Task: estimate the RPA on r2SCAN's orbitals result for an added K atom in a-SrTiO3 (q = +1, cell-to-cell mean) (remark: not checked against measurements; a learned potential made the glass; a lower path may be missing; from 1 of 2 cells).
Answer: migration-barrier difference from r2SCAN for moving 10 Å out of the lowest-energy site 0.03 eV

Task: estimate the RPA on r2SCAN's orbitals result for an interstitial K in porous organosilicate glass (SiCOH) (methyl:Si ratio 2:3) (q = +1, cell-to-cell mean) (remark: not checked against measurements; the glass is a bond-switching model; from 1 of 3 cells).
Answer: migration-barrier difference from r2SCAN for moving 10 Å out of the lowest-energy site 0.02 eV

Task: estimate the RPA on r2SCAN's orbitals result for interstitial Li in a-SiCN:H with 21 at.% H (q = +1, cell-to-cell mean) (remark: not checked against measurements; the glass is a bond-switching model; the guest binds to a flaw of the glass in some cells; from 1 of 2 cells).
Answer: migration-barrier difference from r2SCAN for moving 10 Å out of the lowest-energy site -0.02 eV

Q: What does RPA on r2SCAN's orbitals give for Cu_i in a-SiOCN:H (11% H) (q = +1, cell-to-cell mean) (remark: not checked against measurements; the glass is a bond-switching model; from 1 of 3 cells)?
A: The migration-barrier difference from r2SCAN for moving 10 Å out of the lowest-energy site is -0.02 eV.